r²SCAN with semicore states run on a-InGaZnO4 cooled at a rate of 3 × 10¹² K/s, In atom (bonded to 6 O at 2.13 to 2.33 Å), defect-free, quenched sample 8 (remark: such values missed their lab check, which had only other elements; a learned potential made the glass) finished: nuclear quadrupole interaction constant C_Q(¹¹⁵In) = -155 MHz
r²SCAN run on amorphous multicomponent oxide with In, Ga and Zn cations in a mole ratio of 10:1:1, In atom (bonded to 6 O; to 5 O without the defect; 3.74 Å from the defect) at an O vacancy (charge +2; the missing O was bonded to 4 In; nearest metals In at 2.1 Å, In at 2.3 Å, In at 2.7 Å, In at 2.9 Å and In at 3.2 Å) (remark: such values missed their lab check, which had only other elements; a learned potential made the glass) finished: nuclear quadrupole interaction constant C_Q(¹¹⁵In) = -317 MHz, asymmetry ηQ of the quadrupole coupling tensor = 0.67
HSE06 on r²SCAN geometries run on amorphous multicomponent oxide with In, Ga and Zn cations in a mole ratio of 3:1:2, In atom (bonded to 5 O; to 4 O without the defect; 3.76 Å from the defect) at interstitial H (charge -1; as H on metal; nearest metals Ga at 1.6 Å, In at 2.2 Å, Zn at 3.2 Å, Zn at 3.3 Å and Zn at 3.3 Å) (remark: such values missed their lab check, which had only other elements; a learned potential made the glass; usually not the lowest form at this charge) finished: nuclear quadrupole interaction constant C_Q(¹¹⁵In) = 256 MHz
HSE06 on r²SCAN geometries run on In2O3 in the amorphous state, In atom (bonded to 6 O at 2.06 to 2.38 Å), defect-free, quenched sample 3 (remark: such values missed their lab check, which had only other elements; a learned potential made the glass) finished: nuclear quadrupole interaction constant C_Q(¹¹⁵In) = 286 MHz
HSE06 on r²SCAN geometries run on amorphous InGaO_x (In/Ga = 1/1), In atom (with a share of the trapped electrons; neighbours O at 2.08, 2.09, 2.16 and 2.20 Å; nearest metal In at 2.93 Å; 2.3 Å from the defect) at an O vacancy (charge 0; the missing O was bonded to 2 In and 1 Ga; nearest metals In at 1.8 Å, In at 2.3 Å, Ga at 3.0 Å, Ga at 3.1 Å and Ga at 3.3 Å) (remark: such values missed their lab check, which had only other elements; a learned potential made the glass) finished: nuclear quadrupole interaction constant C_Q(¹¹⁵In) = -290 MHz, asymmetry ηQ of the quadrupole coupling tensor = 0.41